1. ordered Ge₁.₅SnSi₀.₅N₄ (Pm): PBEsol+D3 E_f -0.28 eV per atom